First-principles data

compound & space group & functional & result \\
\hline
BaMn2(P2O7)2 & P-1 & r²SCAN+U & average atomic basin volume of barium from Bader analysis 25.0 Å^3; average atomic basin volume of manganese from Bader analysis 7.8 Å^3; average atomic basin volume of phosphorus from Bader analysis 2.8 Å^3; average atomic basin volume of oxygen from Bader analysis 15.4 Å^3 \\
Sc3TiGa12 & P4/mmm & r²SCAN & average atomic basin volume of scandium from Bader analysis 11.1 Å^3; average atomic basin volume of titanium from Bader analysis 11.4 Å^3; average atomic basin volume of gallium from Bader analysis 18.3 Å^3 \\
C24H20BrNO3 & P1 & r²SCAN+rVV10 & average atomic basin volume of carbon from Bader analysis 10.1 Å^3; average atomic basin volume of hydrogen from Bader analysis 6.5 Å^3; average atomic basin volume of oxygen from Bader analysis 15.7 Å^3; average atomic basin volume of nitrogen from Bader analysis 10.9 Å^3; average atomic basin volume of bromine from Bader analysis 37.2 Å^3 \\
SrIn2Se4 & I422 & r²SCAN+rVV10 & average atomic basin volume of strontium from Bader analysis 20.4 Å^3; average atomic basin volume of indium from Bader analysis 18.8 Å^3; average atomic basin volume of selenium from Bader analysis 35.3 Å^3 \\
C26H36N2O10Zn & C2 & r²SCAN+rVV10 & average atomic basin volume of nitrogen from Bader analysis 12.0 Å^3; average atomic basin volume of hydrogen from Bader analysis 5.7 Å^3; average atomic basin volume of zinc from Bader analysis 11.5 Å^3; average atomic basin volume of carbon from Bader analysis 9.1 Å^3; average atomic basin volume of oxygen from Bader analysis 17.2 Å^3 \\
MgRhPdCu & F-43m & r²SCAN & average atomic basin volume of magnesium from Bader analysis 5.0 Å^3; average atomic basin volume of rhodium from Bader analysis 19.6 Å^3; average atomic basin volume of palladium from Bader analysis 19.1 Å^3; average atomic basin volume of copper from Bader analysis 12.0 Å^3 \\
ordered Sr2Cd0.5Zn0.5 & P4/mmm & r²SCAN & average atomic basin volume of strontium from Bader analysis 31.0 Å^3; average atomic basin volume of cadmium from Bader analysis 57.0 Å^3; average atomic basin volume of zinc from Bader analysis 52.8 Å^3 \\
Cu5SnAs & P4/mmm & r²SCAN & average atomic basin volume of copper from Bader analysis 13.0 Å^3; average atomic basin volume of tin from Bader analysis 18.8 Å^3; average atomic basin volume of arsenic from Bader analysis 18.0 Å^3 \\